Simulation summary

According to DD-r²SCAN, Se on O's site in monoclinic HfO2 (space group P21/c) (on the O site with 3 Hf neighbours at a mean 2.08 Å, net spin 0 μB at charge +4 and 1 μB at charge +3, in a metastable form at charge +4) (remark: it has rearranged away from the named sites; one charge is never the lowest (negative U)) has a (4+/3+) level relative to the valence band maximum of 2.18 eV and a (4+/3+) level's depth below the conduction band minimum of 4.40 eV. According to r²SCAN, N on O's site in amorphous InGaZnO4 of low density (4.75 g/cm³) (at an O site originally bonded to Ga at 1.86 Å, Zn at 1.96 Å, Zn at 2.00 Å, Zn at 2.07 Å) (remark: a learned potential made the glass; not checked against measurements, and a related check on crystals missed; one site in one model; the holes would rather be in the valence band) has a (+/−) level relative to the valence band maximum of -0.01 eV. According to r²SCAN with HSE06 band edges, a substitutional Zr impurity at the C site in 4H-SiC (on the 2a site with 4 Si neighbours at a mean 1.89 Å) (remark: less sure for a partly filled d or f shell; a charge may not be stable; an unsure finite-size correction; the host's gap may be too narrow) has a (4+/3+) level relative to the valence band maximum of 0.27 eV and a (4+/3+) level's depth below the conduction band minimum of 2.87 eV. At the DD-r²SCAN level, a native N interstitial in beta-Si₃N₄ (space group P6₃/m) (net spin 1 μB at charge 0 and 0 μB at charge -1, in a metastable form at charge -1) shows a (0/−) level relative to the valence band maximum of 3.45 eV and a (0/−) level's depth below the conduction band minimum of 3.50 eV. At the HSE level, interstitial Ag in α-Al2O3 (space group R-3c) (remark: a lower state may be missing; the guest may have taken a host atom's site; less sure for a partly filled d or f shell; the host's gap may be too narrow; this method missed its lab check) shows a (3+/2+) level relative to the valence band maximum of 1.49 eV, a (3+/2+) level's depth below the conduction band minimum of 6.62 eV, a (2+/+) level relative to the valence band maximum of 2.45 eV, a (2+/+) level's depth below the conduction band minimum of 5.66 eV, a (+/−) level relative to the valence band maximum of 6.72 eV and a (+/−) level's depth below the conduction band minimum of 1.39 eV. At the rev-vdW-DF2 level, an adatom of Y on free-standing monolayer 2H-WS2 (remark: such values missed their lab check) shows a (2+/+) level relative to the valence band maximum of -0.01 eV, a (2+/+) level's depth below the conduction band minimum of 1.87 eV and a vacuum-referenced (+2/+1) charge transition level of -5.94 eV. At the DD-PBE0 on r²SCAN geometries level, an extra Ga atom in porous organosilicate glass (SiCOH) with two methyl groups to three Si (mean over cells' lowest sites) (remark: not checked against measurements; the glass is a bond-switching model) shows a (2+/+) level relative to the valence band maximum of 2.32 eV and a (+/0) level relative to the valence band maximum of 6.96 eV. According to r²SCAN, a substitutional Sb impurity at the Zr site in baddeleyite (ZrO₂) (in its lowest form at each charge) (remark: not checked against measurements) has a (+/−) level relative to the valence band maximum of 2.48 eV, a linear pressure coefficient of ε(+1/-1) − E_VBM of 36 meV/GPa and a rate of change with pressure of EC − ET for the (+1/-1) level of -35 meV/GPa. At the G₀W₀@r²SCAN + r²SCAN+rVV10 relaxation energies level, Ta in an interstitial position in AlSb (space group F4̄3m) (remark: a lower state may be missing; spin-orbit coupling matters here, and is left out; less sure for a partly filled d or f shell; not converged with the cell's size; not checked against measurements) shows a (0/−) level relative to the valence band maximum of 1.52 eV. According to G₀W₀@r²SCAN + r²SCAN relaxation energies, As in an interstitial position in diamond-cubic Ge (remark: an unsure finite-size correction; a lower state may be missing; spin-orbit coupling matters here, and is left out; a charge may not be stable; not converged with the cell's size; not checked against measurements) has a (+/0) level relative to the valence band maximum of 0.45 eV and a (0/−) level relative to the valence band maximum of 0.45 eV. At the DD-r²SCAN level, interstitial H next to interstitial H in HfZrO4 (space group Pc) (an ordered alloy, in its lowest form at each charge) (remark: the pair may not be bound; not checked against measurements) shows a (2+/0) level relative to the valence band maximum of 4.16 eV, a linear pressure coefficient of ε(+2/0) − E_VBM of 4 meV/GPa and a rate of change with pressure of EC − ET for the (+2/0) level of 10 meV/GPa. According to r²SCAN+rVV10 with HSE06 band edges, a substitutional Mg impurity at the Mo site in 2H-MoS₂ has a (0/−) level relative to the valence band maximum of 0.34 eV, a (0/−) level's depth below the conduction band minimum of 1.14 eV, a (−/2−) level relative to the valence band maximum of 0.92 eV and a (−/2−) level's depth below the conduction band minimum of 0.56 eV. According to HSE, F in an interstitial position in hexagonal La₂O₃ (space group P3̄m1) (remark: a lower state may be missing; r2SCAN misplaces the host's 4f levels; the host's gap may be too narrow; the guest may have taken a host atom's site; this method missed its lab check) has a (2+/+) level relative to the valence band maximum of 0.47 eV, a (2+/+) level's depth below the conduction band minimum of 4.80 eV, a (+/−) level relative to the valence band maximum of 1.67 eV and a (+/−) level's depth below the conduction band minimum of 3.61 eV. According to r²SCAN+rVV10, the Cl_Se + V_Se pair on opposite faces of a free-standing 2H-WSe₂ monolayer (remark: such values missed their lab check) has a (+/0) level relative to the valence band maximum of 0.58 eV, a (+/0) level's depth below the conduction band minimum of 1.12 eV, a vacuum-referenced (+1/0) charge transition level of -4.76 eV, a (0/−) level relative to the valence band maximum of 1.55 eV, a (0/−) level's depth below the conduction band minimum of 0.16 eV and a vacuum-referenced (0/-1) charge transition level of -3.80 eV. According to rev-vdW-DF2, interstitial N inside the layer in free-standing monolayer ZrNCl (β) (remark: such values missed their lab check) has a (2+/+) level relative to the valence band maximum of -0.56 eV, a (2+/+) level's depth below the conduction band minimum of 2.47 eV, a vacuum-referenced (+2/+1) charge transition level of -7.43 eV, a (+/−) level relative to the valence band maximum of 0.81 eV, a (+/−) level's depth below the conduction band minimum of 1.10 eV and a vacuum-referenced (+1/-1) charge transition level of -6.07 eV. At the HSE level, O_i defect in amorphous In-Ga-Zn oxide, cation ratio In:Ga:Zn = 2:1:2 (at a site where it rests at charge 0 as a peroxide ion, with O bonded to Zn at 1.99 Å, Zn at 1.99 Å, and O bonded to Zn at 1.96 Å, In at 2.24 Å) (remark: a learned potential made the glass; not checked against measurements, and a related check on crystals missed; one site in one model) shows a (0/2−) level relative to the valence band maximum of 1.82 eV. According to DD-r²SCAN, a native N interstitial in wurtzite AlN (space group P6₃mc) (in its lowest form at each charge) (remark: not checked against measurements) has a (+/0) level relative to the valence band maximum of 2.74 eV, a linear pressure coefficient of ε(+1/0) − E_VBM of -4 meV/GPa and a rate of change with pressure of EC − ET for the (+1/0) level of 48 meV/GPa. According to r²SCAN with HSE06 band edges, Sb on Al's site in CuAu-ordered GaAlAs2 (space group P-4m2) (an ordered alloy) has a (2+/+) level relative to the valence band maximum of 0.83 eV, a (2+/+) level's depth below the conduction band minimum of 1.02 eV, a (+/0) level relative to the valence band maximum of 1.29 eV and a (+/0) level's depth below the conduction band minimum of 0.55 eV. According to DD-r²SCAN, the F-F pair (F_N–F_N) in wurtzite GaN (space group P6₃mc) (in its lowest form at each charge) (remark: not checked against measurements) has a (2+/0) level relative to the valence band maximum of 2.80 eV, a linear pressure coefficient of ε(+2/0) − E_VBM of -6 meV/GPa and a rate of change with pressure of EC − ET for the (+2/0) level of 44 meV/GPa. At the DD-RSH-CAM level, a substitutional In impurity at the Ba site in tetragonal BaTiO₃ (space group P4mm) (remark: the perfect host is probably unstable at 0 K; this method missed its lab check) shows a (+/0) level relative to the valence band maximum of 3.03 eV, a (+/0) level's depth below the conduction band minimum of 1.33 eV, a (0/−) level relative to the valence band maximum of 3.33 eV and a (0/−) level's depth below the conduction band minimum of 1.02 eV. According to DD-RSH-CAM, a substitutional Ta impurity at the Al site in ordered Ga₀.₁₂₅Al₀.₈₇₅N (space group Cm) (an ordered alloy, on the 4b site with 4 N neighbours at a mean 1.89 Å) (remark: spin-orbit coupling matters here, and is left out; less sure for a partly filled d or f shell) has a (2+/+) level relative to the valence band maximum of 3.81 eV, a (2+/+) level's depth below the conduction band minimum of 2.18 eV, a (+/0) level relative to the valence band maximum of 4.52 eV and a (+/0) level's depth below the conduction band minimum of 1.46 eV. At the HSE06 on r²SCAN geometries level, an extra Ir atom in hydrogenated amorphous silicon carbonitride (SiCN:H) with 39% H (mean over cells' lowest sites) (remark: not checked against measurements; the glass is a bond-switching model) shows a (3+/+) level relative to the valence band maximum of 0.10 eV, a (+/0) level relative to the valence band maximum of 2.23 eV and a (0/−) level relative to the valence band maximum of 2.55 eV. According to HSE, Sn on Cd's site in wurtzite CdSe (space group P63mc) (remark: spin-orbit coupling matters here, and is left out; a charge may not be stable) has a (2+/+) level relative to the valence band maximum of 1.03 eV, a (2+/+) level's depth below the conduction band minimum of 0.56 eV, a (+/0) level relative to the valence band maximum of 1.25 eV and a (+/0) level's depth below the conduction band minimum of 0.34 eV. At the r²SCAN+rVV10 level, substitutional As on the S site in freestanding 1T-SnS₂ monolayer (remark: one charge is never the lowest in HSE06 (negative U); such values missed their lab check) shows a (+/0) level relative to the valence band maximum of 0.86 eV, a (+/0) level's depth below the conduction band minimum of 1.09 eV, a vacuum-referenced (+1/0) charge transition level of -6.25 eV, a (0/−) level relative to the valence band maximum of 1.00 eV, a (0/−) level's depth below the conduction band minimum of 0.95 eV and a vacuum-referenced (0/-1) charge transition level of -6.11 eV. According to HISS, a substitutional Mn impurity at the Si site in zinc-blende Si₀.₅Ge₀.₅ (space group F4̄3m) (an ordered alloy, net spin 4 μB at charge -1 and 5 μB at charge -2) (remark: this method missed its lab check) has a (−/2−) level relative to the valence band maximum of 0.80 eV and a (−/2−) level's depth below the conduction band minimum of 0.55 eV. According to r²SCAN, Cl in an interstitial position in diamond cubic Si (in its lowest form at each charge) has a (+/0) level relative to the valence band maximum of 0.72 eV, a linear pressure coefficient of ε(+1/0) − E_VBM of -15 meV/GPa and a rate of change with pressure of EC − ET for the (+1/0) level of -3 meV/GPa. At the HSE level, Cr on Si's site in alpha-quartz SiO2 (space group P3221) (remark: less sure for a partly filled d or f shell; the host's gap may be too narrow; this method missed its lab check) shows a (+/0) level relative to the valence band maximum of 1.57 eV, a (+/0) level's depth below the conduction band minimum of 6.25 eV, a (0/−) level relative to the valence band maximum of 4.63 eV, a (0/−) level's depth below the conduction band minimum of 3.19 eV, a (−/2−) level relative to the valence band maximum of 7.22 eV and a (−/2−) level's depth below the conduction band minimum of 0.60 eV. According to DD-RSH-CAM, P on Si's site in Si2ON2 (space group Cmc21) (remark: the host's gap may be too wide; this method missed its lab check) has a (+/−) level relative to the valence band maximum of 5.79 eV and a (+/−) level's depth below the conduction band minimum of 2.32 eV. At the HSE level, a substitutional Mo impurity at the Cu site in Cu₂O (space group Pn3̄m) (remark: spin-orbit coupling matters here, and is left out; less sure for a partly filled d or f shell) shows a (2+/+) level relative to the valence band maximum of 0.55 eV, a (2+/+) level's depth below the conduction band minimum of 1.48 eV, a (+/0) level relative to the valence band maximum of 0.89 eV, a (+/0) level's depth below the conduction band minimum of 1.15 eV, a (0/−) level relative to the valence band maximum of 1.69 eV and a (0/−) level's depth below the conduction band minimum of 0.35 eV. According to HSE, O_Se in free-standing puckered monolayer SnSe (remark: an unsure charge correction; such values missed their lab check) has a (2+/0) level relative to the valence band maximum of -0.20 eV, a (2+/0) level's depth below the conduction band minimum of 1.80 eV and a vacuum-referenced (+2/0) charge transition level of -4.97 eV. According to HSE06 (relaxed in HSE06), O_i in a-In-Zn-O (In:Zn = 5:1) (at a site where it rests at charge 0 as a peroxide ion, with O bonded to In at 2.24 Å, In at 2.26 Å, In at 2.48 Å, and O bonded to Zn at 1.99 Å, In at 2.16 Å, In at 2.47 Å) (remark: a learned potential made the glass; not checked against measurements, and a related check on crystals missed; one site in one model) has a (0/2−) level relative to the valence band maximum of 1.34 eV. According to rev-vdW-DF2, isolated O adatom on an unsupported GaS monolayer (remark: the same atoms are lower as another defect; such values missed their lab check) has a (0/−) level relative to the valence band maximum of 2.72 eV, a (0/−) level's depth below the conduction band minimum of -0.29 eV, a vacuum-referenced (0/-1) charge transition level of -3.72 eV, a (−/2−) level relative to the valence band maximum of 3.01 eV, a (−/2−) level's depth below the conduction band minimum of -0.58 eV and a vacuum-referenced (-1/-2) charge transition level of -3.43 eV.